DFT results

CoNi3Ge2Si2 (Pm)
functional: PBEsol
average DOS within approximately ±0.2 eV of the Fermi level: 0.303 states/eV per atom

NiPd2Sn4 (Cm)
functional: HISS
average DOS within approximately ±0.2 eV of the Fermi level: 0.279 states/eV per atom

ZnIn2GeO6 (P4/mmm)
functional: WC
average DOS within approximately ±0.2 eV of the Fermi level: 0.183 states/eV per atom

Nb2Cr2CN2 (Imm2)
functional: r²SCAN+rVV10
average DOS within approximately ±0.2 eV of the Fermi level: 0.324 states/eV per atom
near-E_F spin polarization: -19.00 %
maximum spin magnetic moment on a single atom: 2.442 μ_B

SnGe4C (Cm), -1.5% [001] uniaxial strain
functional: HSE06
average DOS within approximately ±0.2 eV of the Fermi level: 0.061 states/eV per atom

VCu3 (Pm-3m), same cell size and shape as VIr3
functional: WC
average DOS within approximately ±0.2 eV of the Fermi level: 0.652 states/eV per atom
⟨v_F⟩: 3.690 10⁵ m/s
near-E_F spin polarization: -3.41 %
maximum spin magnetic moment on a single atom: 2.141 μ_B

Nb2RuCo3 (R-3m), +3% equibiaxial strain in (0001)
functional: rVV10
average DOS within approximately ±0.2 eV of the Fermi level: 1.629 states/eV per atom

Mg2AgAuO4 (Cmmm)
functional: r2SCAN
average DOS within approximately ±0.2 eV of the Fermi level: 0.386 states/eV per atom

SrPtZnAs2 (I-4m2)
functional: LDA
average DOS within approximately ±0.2 eV of the Fermi level: 0.411 states/eV per atom

W2Mo2CrC5 (Amm2), -4.5% biaxial strain in (001), no Poisson relaxation
functional: LDA
average DOS within approximately ±0.2 eV of the Fermi level: 0.197 states/eV per atom

K2WF6 (P-62m)
functional: LDA
average DOS within approximately ±0.2 eV of the Fermi level: 1.012 states/eV per atom

BaNiGe2 (Cmcm), same cell size and shape as CaNiGe2
functional: BLYP
average DOS within approximately ±0.2 eV of the Fermi level: 0.595 states/eV per atom